First-principles data

| crystal | space group | method | result |
|---|---|---|---|
| Zn2InSb2 | I4/mmm | r2SCAN+rVV10 | interband contribution to ε2 at 3 eV 29; interband contribution to ε2 at 5 eV 5.5 |
| YPdAl6 | P4/mmm | DFT-r2SCAN | unscreened free-carrier plasma energy ħω_p 4.27 eV; energy of the lowest-lying plasmon 15.16 eV; plasmonic quality factor −ε1/ε2 at 633 nm 0.06; total solar absorptance of an opaque surface 39 %; visible light transmittance of a 10 nm film 17 %; hyperbolic bandwidth 0.00 eV |
| Zr6AlN | R-3 | DFT-r2SCAN | ΔHf -0.6 eV/atom |
| GdUH2I4 | P-6m2 | r2SCAN+rVV10 | electron effective mass m* 1.90 m0 |